Computed values

[r2SCAN] FeCoP2 (101) surface (space group P21/m, #11), NSP calculation: work function = 5.36 eV
[r2SCAN] Mo2ReAl (111) surface (space group Fm-3m, #225): work function = 4.49 eV
[r2SCAN] WRu2Ir (111) surface (space group P4/mmm, #123): work function = 5.03 eV
[r2SCAN] Ni3GaSb (0001) surface (space group P-6m2, #187), NSP calculation: work function = 4.78 eV
[r2SCAN] AcGe3 (301) surface (space group I4/mmm, #139): work function = 3.56 eV
[PBEsol] Pt3BiSb2 (space group Cmcm), (150) surface: work function = 4.50 eV
[r2SCAN] Ta6Mo5Pt (100) surface (space group Immm, #71): work function = 4.67 eV
[r2SCAN] Y4PtS2 (011) surface (space group Cmcm, #63): work function = 2.73 eV